Calculated properties

1. tetragonal TaTi2La2RbO10 in P4mm: r2SCAN net magnetic moment μ 0.00 μB per atom
2. orthorhombic Bi3Sc4Te in Pmm2: r²SCAN+rVV10 cell volume per atom 26.8 Å3/atom
3. tetragonal Ag5Ti2 in I4/mmm: isotropic Eliashberg theory in r²SCAN isotropic Eliashberg Tc 0.0 K
4. rhombohedral Zr8O2N3 in R-3m: r2SCAN net magnetic moment μ 0.00 μB per atom
5. hexagonal Bi2Mn2Ra2O in P6_3/mmc: r²SCAN+rVV10 ΔHf -1.18 eV atom⁻¹
6. cubic RuTaSb in F-43m, (211) facet: r2SCAN (remark: may be polar) surface formation energy 2.22 J/m^2
7. orthorhombic SnLa2As in Cmcm: r²SCAN+rVV10 cell volume per atom 30.8 Å3/atom
8. monoclinic NaCuSO4F in C2/c: the spin-polarised Bethe-Salpeter equation (on G0W0's levels from HSE06) BSE energy of the first d-d exciton 0.62 eV